HSEsol+SOC gives TiZrNi2 [Amm2] a density of states N(E) averaged over approximately E_F ± 0.2 eV of 0.414 states/eV per atom and an average v_F of 3.702 10⁵ m/s.
r²SCAN gives AlBN2 [R3m] a min. optical phonon freq. at Γ (imag. as negative) of 167.7 cm-1, an average lattice thermal conductivity at room temperature of 33.62 W/m-K, a lattice thermal conductivity κ_⊥ (normal to c) at room temperature of 35.04 W/m-K and an average κ_L at room temperature (isotopically pure) of 34.16 W/m-K.
OFR2 gives beta-MoB [Cmcm] (biaxially strained by +1% in the (010) plane, cell otherwise fixed) a density of states N(E) averaged over approximately E_F ± 0.2 eV of 0.452 states/eV per atom, an average v_F of 5.712 10⁵ m/s, a ΔE vs. the undeformed cell of 4.520 meV atom⁻¹ and a direction-averaged in-plane stress σ_ip (positive for tension) of 7.069 GPa.
HSE06 predicts that BeCdSn2Sb4 [I-4] has an enthalpy of formation of -0.06 eV per atom.
HSE06+D3 predicts that Cl [Cmce] (under 2 GPa) has a min. optical phonon freq. at Γ (imag. as negative) of 47.73 cm-1.
PBEsol predicts that HfTi2Rh2NiAl3 [Amm2] has a bulk modulus B_0 of 165 GPa.
LDA predicts that ZrAlSb2 [Amm2] has a density of states N(E) averaged over approximately E_F ± 0.2 eV of 0.307 states/eV per atom and an average v_F of 6.429 10⁵ m/s.
PET-MAD-S 1.6+D3(BJ) (machine-learned potential) gives Sb4Se4Br3Cl [Cm] a cell volume per atom of 29.1 Å^3/atom.
PET-OMAD-S (machine-learned potential) predicts that Zn4Pt2GaSi [P-6m2] has a bulk modulus B_0 of 132 GPa.
optB88-vdW gives RuAl3 [P-3m1] a calculated E_gap of 0.00 eV.
LDA gives Ti3MoAl2 [P-3m1] a cell volume per atom of 15.2 Å^3/atom.
PET-MAD-S 1.6+D3(BJ) (machine-learned potential) predicts that SrCoO6Br [P312] (-1% [0001] uniaxial strain) has a cell volume per atom of 12.2 Å^3/atom.
LDA gives Mg3HgS2Se2 [R3m] a cell volume per atom of 24.2 Å^3/atom.
WC predicts that B3GaP4 [P3m1] (remark: doubtful: it includes the strain energy of another functional's geometry) has an enthalpy of formation of -0.21 eV per atom.
PBEsol gives YScIn2N4 [I-4m2] (biaxially strained by +1.5% in the (001) plane) a cell volume per atom of 13.0 Å^3/atom.
r²SCAN predicts that Sr2SSe [R-3m] (remark: without LO-TO splitting) has a highest Γ-point phonon frequency of 212 cm-1.
r²SCAN gives CsYIn2I4Br2 [P1] (remark: without LO-TO splitting) a highest Γ-point phonon frequency of 176 cm-1.
r²SCAN gives Co4HfNbSi4 [Cmmm] a density of 8.026 g cm⁻³, a mean nearest-neighbour (NN) spacing of 2.332 Å, a lattice constant a of 5.162 Å, a unit-cell edge length b of 9.618 Å, a lattice parameter c of 5.163 Å and an average distance from Hf to its 16 nearest neighbors of 2.926 Å.
HSE06 predicts that NbTa4 [I4/mmm] has a calculated E_gap of 0.00 eV.
LDA predicts that 1T-PtSe2 [P-3m1] (under uniaxial strain of +1.5% in the [11-20] direction, other dimensions fixed) (remark: doubtful: it relaxed to a cell whose proportions differ from the given one's by over 8%) has a density of states N(E) averaged over approximately E_F ± 0.2 eV of 0.280 states/eV per atom, an average v_F of 4.674 10⁵ m/s, a ΔE vs. the undeformed cell of 2.709 meV atom⁻¹ and a uniaxial tensile stress (negative in compression) of 3.023 GPa.
PBEsol predicts that AlGaV2O8 [Cm] has a cell volume per atom of 11.0 Å^3/atom.
PBEsol predicts that GeC [R-3m] (biaxially strained by +1.5% in the (10-10) plane) has a cell volume per atom of 12.6 Å^3/atom.
r2SCAN+SOC gives TaIr2Cu [I4/mmm] (biaxially strained by +0.8% in the (001) plane) a density of states N(E) averaged over approximately E_F ± 0.2 eV of 0.497 states/eV per atom, an average v_F of 5.091 10⁵ m/s, a ΔE vs. the undeformed cell of 1.217 meV atom⁻¹ and a direction-averaged in-plane stress σ_ip (positive for tension) of 1.702 GPa.
PBEsol predicts that Ti3Bi2 [R-3m] (remark: without LO-TO splitting) has a highest Γ-point phonon frequency of 251 cm-1.